First-principles data

Ba2LaRuO6 (P-1), Cl substituting for O (site 1 of 3), 1 in 24 | HISS (remark: not the ground state; doubtful) | computed largest E$_g$ near the Fermi energy 0.932 eV
F$_5$H$_3$Lu$_8$O$_8$ (No. 160) | HSE06 | hole effective mass (harmonic mean over directions) 1.558 m_0 | LuOF–LuOH mixing energy (R$\bar{3}$m endmembers as reference) 10.22 meV atom⁻¹
AsMnNb (No. 189), neutral vacancy on the Mn sublattice (V$_{\mathrm{Mn}}$), calculated in a cell of 27 atoms | HSE06 (remark: not the ground state) | electronic density of states near the Fermi level (within about 0.4 eV) 0.359 states/eV per atom | degree of spin polarisation around E$_F$ 16.65 % | M$_{tot}$ per cell 29.85 μ_B | highest spin magnetic moment among all atomic sites 3.920 μ_B
(010) AgIn$_2$Ni surface (No. 44), 10.8 Å slab | mBEEF (remark: doubtful: it includes the strain energy of another functional's geometry) | specific surface energy 0.88 J/m^2